Mn2STe (space group I-42d) by GGA-PBEsol (remark: not the ground state) -> net magnetization 2.38 μ_B/atom
Fe2Mg2OTe3 (space group P-4m2), spins parallel by GGA-PBEsol -> net magnetization 0.78 μ_B/atom
Li4BiMn3O8 (space group R-3m) by PBE+U -> net magnetization 0.85 μ_B/atom
SrMnIrAs2 (space group F222), uniaxially strained by +0.8% along [001] by GGA-PBEsol -> net magnetization 0.00 μ_B/atom
OsRuFe2P4 (space group Pm) by HSEsol -> net magnetization 0.16 μ_B/atom
Li2ReBr6 (space group P-31m) by PBEsol+SOC (remark: not the ground state) -> net magnetization 0.32 μ_B/atom
WV2S2Se4 (space group P3m1) by HSE06+D3(BJ) -> net magnetization 0.22 μ_B/atom
CaMnRuGe2 (space group I-4m2), spins parallel by WC -> net magnetization 0.51 μ_B/atom
Co8Fe4Si3Ge (space group Pm-3m) by r2SCAN-L -> net magnetization 1.45 μ_B/atom
Fe5Co3PtNi (space group P4mm) by LDA -> net magnetization 1.92 μ_B/atom
Eu2O2S (space group P-3m1) by HSE -> net magnetization 2.40 μ_B/atom
TiOsFeAl (space group F-43m) by r²SCAN -> net magnetization 0.24 μ_B/atom
VNbFe4 (space group F-43m) by GGA-PBEsol (remark: doubtful: two programs disagree under PBEsol) -> net magnetization 0.41 μ_B/atom
Cr3Co (space group Pm-3n) by HSE -> net magnetization 0.74 μ_B/atom
CrMnPt6 (space group P4/mmm), -1% biaxial strain in the (110) plane by GGA-PBEsol -> net magnetization 0.84 μ_B/atom
Co2Pt2PdNi (space group P4mm), (001)-plane biaxial strain: -1.5% by r²SCAN -> net magnetization 1.00 μ_B/atom
U2Pd2Sn (space group P4/mbm) by PBEsol+SOC -> net magnetization 0.67 μ_B/atom
CaCoS2O8 (space group C2/m), -1% uniaxial strain along [100] by HSE -> net magnetization 0.25 μ_B/atom
Ca2OsBiO6 (space group R-3), -3% biaxial strain in the (0001) plane, other dimensions held by GGA-PBEsol -> net magnetization 0.29 μ_B/atom
Mn3Co3Ni (space group I4mm) by GGA-PBEsol (remark: not the ground state; doubtful) -> net magnetization 0.02 μ_B/atom
CuP2CrSe6 (space group C2) by vdW-DF -> net magnetization 0.30 μ_B/atom
RuFe2ZnC (space group P4/mmm) by TM -> net magnetization 0.79 μ_B/atom
CdFeC2O6 (space group R-3), FM by r²SCAN -> net magnetization 0.40 μ_B/atom
MnGa2SbO8 (space group Cmmm), at 5 GPa by GGA-PBEsol -> net magnetization 0.17 μ_B/atom